First-principles data

| Crystal | Space group | Method | Formation energy from the elements [eV atom⁻¹] |
|---|---|---|---|
| MnW2Ti2 | #139 | r²SCAN | -0.05 |
| YLaTe2 | #160 | r2SCAN+rVV10 | -1.70 |
| Ga2YLa2 | #127 | r²SCAN | -0.58 |
| AlInK2Se4 | #82 | r2SCAN+rVV10 | -1.18 |
| Y4Sb2AsS | #10 | r2SCAN+rVV10 | -1.72 |
| Au5RhMg6 | #65 | r²SCAN | -0.59 |
| GaPd4As | #62 | r²SCAN | -0.52 |
| In3Au4Si | #25 | r²SCAN | -0.11 |
| CaEuP2O7 | P-1 | r²SCAN | -2.98 |
| TiHfCSe | #164 | r²SCAN | -1.25 |
| 2H delafossite copper indium oxide | - | r²SCAN | -1.33 |
| IrRhTiMg | #216 | r²SCAN | -0.85 |
| SnNdCsS4 | #11 | r2SCAN+rVV10 | -1.46 |
| C4H4O2N2 | #14 | r2SCAN+rVV10 | -0.04 |
| Ga6Tb | #125 | r²SCAN | -0.36 |
| CuAgTl2F8 | #2 | r2SCAN+U | -1.79 |